Simulation summary

Compound & Symmetry & Case & Theory & Remark & Result \\
\hline
α-tin monoxide & P4/nmm, #129 & Mn at an interstitial site & r2SCAN+rVV10 & - & Q_Bader(Mn), q = +1 1.41 e \\
tungsten trioxide & P21/c, #14 & Mn on the W site & DFT-r2SCAN & this charge state isn't settled & Q_Bader(Mn), q = +1 2.02 e \\
MnCl2(10-14) surface & - & top Mn atom (originally bonded to 5 Cl) carrying 2 H (the surface has 2 Cl fewer), 1.58 nm² surface cell & r2SCAN+rVV10 & a state may be metastable & Bader net atomic charge (NAC) of Mn 1.33 e; net Bader charge of all ligands -1.15 e; outward relaxation of the Mn atom -0.11 angstrom; length of the shortest bond between Mn and a surface atom 2.44 angstrom; CN of Mn to the surface (remaining bonds, excluding ligands) 2 \\
ceria (CeO2) & Fm-3m & Mn on Ce's site & DFT-r2SCAN & - & Q_Bader(Mn), q = +3 2.15 e; Q_Bader(Mn), q = +2 2.09 e; Q_Bader(Mn), q = +1 2.04 e; Q_Bader(Mn), q = -1 1.75 e \\
luzonite Ga0.75Al0.25As & - & Mn on the Ga site, alloy with ordered site occupancies & DFT-r2SCAN & - & Q_Bader(Mn), q = 0 0.94 e; Q_Bader(Mn), q = -1 0.94 e \\